Computed values

formula, symmetry, case, lab value, functional, remark, result
triclinic BaBO3, P1, -, -, SevenNet-0 (machine-learned potential), -, cell volume per atom 16.5 Å³ per atom
BaMgS2O8, R-3, -1.2% biaxial strain in the (10-10) plane, -, r²SCAN, -, lowest optical-branch frequency at the BZ center (negative for an imaginary mode) 101.9 cm-1; mean clamped-ion dielectric constant 2.657; directionally averaged long-wavelength refractive index 1.630
cubic YSc3S4, Pm-3m, -, -, PET-OMAD-S (machine-learned potential), -, modulus of rigidity (Hill average) 51.94 GPa; Young's modulus (Voigt–Reuss–Hill average) 133.6 GPa; ω_max(Γ) of the simulation cell 377.0 cm-1; YS–ScS mixing energy (Fm-3m endmembers as reference) 32.54 meV per atom; Poisson's ratio (Voigt–Reuss–Hill average) 0.286; longitudinal sound speed in the polycrystalline material 6.535 km s⁻¹
Mo2AlNi, Cmmm, -, -, r²SCAN, -, net magnetic moment μ 0.11 μB/atom
tetragonal HfTiNbC3, I4mm, -, -, SevenNet-l3i5 (machine-learned potential), -, modulus of rigidity (Hill average) 171.7 GPa; Young's modulus (Voigt–Reuss–Hill average) 422.5 GPa; elastic modulus C11 487.9 GPa; elastic modulus C12 194.8 GPa; elastic modulus C13 109.7 GPa; elastic modulus C33 544.4 GPa
monoclinic NiAl3, C2/m, uniaxial [100] strain of -1%, -, PET-OMAD-S (machine-learned potential), -, "strain energy per atom 0.281 meV per atom; σ (uniaxial, tension positive) -0.686 GPa"
SnZrICl5, P1, -, -, GGA-PBEsol, -, volumetric mass density 3.556 g/cm³; average distance from each atom to its closest neighbor 2.539 Å; cell length a 6.556 Å; unit-cell parameter b 6.694 Å; c-axis lattice parameter 7.123 Å; average distance from Cl to the nearest atom 2.444 Å
monoclinic ordered Cu2CdSi0.5Ge0.5S4, Pm, -, -, r²SCAN, -, cell volume per atom 19.5 Å³ per atom
Cu3Au-type Pt3Cd, -, under biaxial strain of -1.6% in the (001) plane, -, DFT-LDA, without LO-TO splitting, highest optical phonon frequency at Γ 213 cm-1
tetragonal BaCaLa2Rh, P4/mmm, -, -, mBEEF, -, formation energy -0.34 eV per atom
BeO, F-43m, -1.5% biaxial strain in the (001) plane, "unstrained BeO (wurtzite, P63mc): band gap = 10.5 eV (approximate value)", HSE, -, theoretical Eg (direct) 9.634 eV
VHf2WC4, Pmmm, -, -, HSE, -, DOS within ~0.2 eV of EF 0.335 states/eV per atom
tetragonal ZnTl2SiSe4, I-42m, -, -, r²SCAN, -, me* 0.31 mₑ
orthorhombic NbReMo2Se8, Pmm2, under biaxial strain of +1.5% in the (010) plane, -, r2SCAN+rVV10, -, lowest optical-branch frequency at the BZ center (negative for an imaginary mode) 24.78 cm-1
Hg7Sn, Fm-3m, -, -, GAM, -, formation energy 0.15 eV per atom
AlGa2B6, R-3m, -, -, GGA-PBEsol, -, DOS within ~0.4 eV of EF 0.142 states/eV per atom; modulus of rigidity (Hill average) 76.76 GPa; Young's modulus (Voigt–Reuss–Hill average) 200.7 GPa; AlB2–GaB2 mixing energy (P6/mmm endmembers as reference) 11.07 meV per atom; Poisson's ratio (Voigt–Reuss–Hill average) 0.307
Y2In2GaN5, R-3m, -, -, HSE, -, volumetric mass density 7.203 g/cm³; average distance from each atom to its closest neighbor 2.314 Å; cell length a 3.329 Å; c-axis lattice parameter 39.44 Å; average of the 6 shortest interatomic distances from the Ga site 2.241 Å
tetragonal Rh2CuAl, P4/mmm, -, -, GGA-PBEsol, without LO-TO splitting, highest optical phonon frequency at Γ 317 cm-1
orthorhombic MoRh2, Cmcm, -, -, r²SCAN, -, intrinsic resistivity at 300 K 23.2 μΩ cm
tetragonal Ca2MgNAs, P4/mmm, -, -, DFT-LDA, -, modulus of rigidity (Hill average) 63.85 GPa; Young's modulus (Voigt–Reuss–Hill average) 150.9 GPa; elastic modulus C11 173.0 GPa; elastic modulus C12 19.08 GPa; elastic modulus C13 37.56 GPa; elastic modulus C33 177.3 GPa
tetragonal ZrCuAl2, P4/mmm, -, -, HISS, -, theoretical VBM–CBM gap 0.00 eV
triclinic ordered BeZn0.5Cd1.5Te3, P1, -, -, GGA-PBEsol, -, formation energy -0.36 eV per atom
tetragonal LaSb2O4I, P4/mmm, -, -, GGA-PBEsol, -, direction-averaged hole mass mh (harmonic mean) 0.764 mₑ
4H hexagonal Ag, -, under biaxial strain of +2% in the (0001) plane, -, r²SCAN, -, DOS within ~0.2 eV of EF 0.266 states/eV per atom; ⟨vF⟩ 14.19 10⁵ m/s; mean in-plane stress (negative in compression) 3.194 GPa
tetragonal ordered GaP0.8As0.2, I-4, -, -, r²SCAN, -, lowest optical-branch frequency at the BZ center (negative for an imaginary mode) 110.6 cm-1; average κL at 300 K 52.24 W m⁻¹ K⁻¹; phonon thermal conductivity perpendicular to the c-axis at 300 K 51.58 W m⁻¹ K⁻¹; lattice contribution to the c-axis thermal conductivity at 300 K 53.56 W m⁻¹ K⁻¹; isotropic average of the lattice thermal conductivity tensor at 300 K in the absence of isotopic disorder 54.63 W m⁻¹ K⁻¹
tetragonal Pt3Ni2Au, P4/mmm, -, -, r²SCAN, -, DOS within ~0.2 eV of EF 0.832 states/eV per atom; spin polarisation in the vicinity of the Fermi level -58.84 %; largest local magnetic moment (spin contribution) 1.028 μ_B
tetragonal Ba2MnZn2P2O2, I4/mmm, using the Ba2MnZn2As2O2 cell parameters, -, PET-OMat-S (machine-learned potential), -, lowest optical-branch frequency at the BZ center (negative for an imaginary mode) 53.91 cm-1
Li3F2Cl, P-3m1, -, -, PET-MAD-S 1.6 (machine-learned potential), -, modulus of rigidity (Hill average) 26.51 GPa; Young's modulus (Voigt–Reuss–Hill average) 68.11 GPa; elastic modulus C11 101.3 GPa; elastic modulus C12 42.61 GPa; elastic modulus C13 22.97 GPa; elastic modulus C33 96.90 GPa
tetragonal ordered InAs0.8Sb0.2, I-4, +1.2% shear deformation between [001] and [110], -, revM06, "doubtful: the step to a band edge, which was taken from another method's bands, may not hold here", theoretical Eg (direct) 1.534 eV
triclinic LiGe2H3O5, P1, -, -, DD-RSH-CAM, -, theoretical VBM–CBM gap 5.89 eV
shirokshinite (K0.5Na0.5MgSi2O5F), -, "-4.5% [100] uniaxial strain, lateral dimensions fixed", -, GGA-PBEsol, -, lowest optical-branch frequency at the BZ center (negative for an imaginary mode) 86.60 cm-1; mean clamped-ion dielectric constant 2.517; directionally averaged long-wavelength refractive index 1.587
tetragonal WFe3Si2, P4/mmm, "+1.5% [100] uniaxial strain, lateral dimensions fixed", -, DFT-LDA, -, DOS within ~0.2 eV of EF 0.535 states/eV per atom